Calculated properties

formula, symmetry, system, method, remark, result
Fe5Co2Ni, #139, "neutral iron vacancy (next to 8 Fe), calculated in a cell of 32 atoms", GGA-PBEsol, -, density of states within about 0.4 eV of the Fermi energy 0.894 states/eV per atom; spin polarization around the Fermi energy -57.96 %; total magnetization of the cell 67.26 μB; largest atomic spin magnetic moment 2.788 μB
Ti4CoSn(101), #124, thickness t = 6.0 Å, HSE06 hybrid DFT, doubtful: it includes the strain energy of another functional's geometry, surface energy γ 1.58 J m-2
LaTaO4, I41/a, "(101) surface, 9.7 Å film", SevenNet-l3i5+D3(BJ) (machine-learned potential), -, surface energy γ 1.10 J m-2
CuSiF6, #2, "oxygen at the fluorine position (site 1 of 3), 16.7% O substitution", PBEsol+D3, -, total magnetization of the cell 2 μB; largest atomic spin magnetic moment 0.744 μB